Calculated properties

SnCoMn2 [F-43m], -1% (111) biaxial strain
functional: DFT-r2SCAN
remark: doubtful: the run may have ended in a false, metastable or unconverged electronic or spin state
spin polarisation in the vicinity of the Fermi level: 12.29 %
maximum site-projected spin moment: 3.905 μB

CBrN [Pmmn], pressure: 8 GPa
functional: r²SCAN+D3(BJ)
cell volume per atom: 15.8 Å³ per atom

α-bismuth ferrite, +2% (10-10) biaxial strain
functional: PET-OMat-S (machine-learned potential)
lowest optical phonon frequency at Γ (imaginary shown as negative): 77.88 1/cm

IrCa2O3 [Immm]
functional: DFT-PBEsol
cell volume per atom: 12.8 Å³ per atom

Ni3In2Se2 [R-3m], -2.25% biaxial strain in the (11-20) plane
functional: PET-OMAD-S (machine-learned potential)
lowest optical phonon frequency at Γ (imaginary shown as negative): 80.18 1/cm

1T-tantalum disulfide
functional: r²SCAN+D3(BJ)
density of electronic states g(E) within roughly 0.2 eV on either side of the Fermi level: 0.511 states/eV per atom
avg. Fermi velocity v_F: 5.250 10⁵ m/s

AlGa2Hf [I4/mmm]
functional: DFT-r2SCAN
cell volume per atom: 16.7 Å³ per atom

BaCaBiH [P-6m2]
functional: MACE-MPA-0 (machine-learned potential)
formation energy from the elements: -0.77 eV/atom

PdNiSn4 [P4/mmm]
functional: DFT-PBEsol
formation energy from the elements: -0.32 eV/atom

TlKTeSe4 [Cm], (001) biaxial strain, ε_∥ = +2.4%, ε_⊥ = 0
functional: DFT-r2SCAN
lowest optical phonon frequency at Γ (imaginary shown as negative): 24.05 1/cm

BClBrI [P2_1/m], pressure: 3 GPa
functional: rVV10
cell volume per atom: 26.1 Å³ per atom

SnZn3S4 [P4/mmm]
functional: DFT-PBEsol
formation energy from the elements: -0.46 eV/atom

AlGa3P4 [Cm]
functional: DFT-HSE06
theoretical band gap E_g: 1.41 eV

Sn3CaBaO8 [Cm]
functional: DFT-r2SCAN
remark: without LO-TO splitting
ω_max(Γ): 634 1/cm

CuRhHfSi2 [I-4m2]
functional: DFT-r2SCAN
electron-phonon resistivity at 300 K: 29.4 uOhm cm

Cu2Y3 [Cmmm]
functional: DFT-r2SCAN
cell length a: 4.475 angstrom
unit-cell edge length b: 14.11 angstrom
cell length c: 3.830 angstrom
density ρ: 5.409 g/cm³
nearest-neighbor distance averaged over all atoms: 2.746 angstrom